Simulation summary

Task: estimate the hybrid DFT (HSE06) result for Al<sub>5</sub>Pd<sub>2</sub>Zr (I4/mmm, tetragonal).
Answer: electronic density of states near the Fermi level (within about 0.2 eV) 0.161 states/eV per atom

Task: estimate the DFT (PBEsol) result for Ag<sub>2</sub>Y<sub>2</sub>Te<sub>3</sub>S (Cm, monoclinic).
Answer: conduction-band effective mass 0.68 m0

Task: estimate the hybrid DFT (HSE06) result for AgFe<sub>5</sub>Ge<sub>2</sub> (P-4m2, tetragonal) (dopant pair: middle) (remark: doubtful: it includes the strain energy of another functional's geometry).
Answer: pair interaction energy (negative = attractive) 0.391 eV

Task: estimate the DFT (LDA) result for a neutral vacancy on the tantalum sublattice in AlPd<sub>6</sub>Ta (P4/mmm, tetragonal) (pure-element reservoirs, 32-atom supercell) (remark: doubtful: it includes the strain energy of another functional's geometry).
Answer: formation energy E<sub>f</sub> 3.63 eV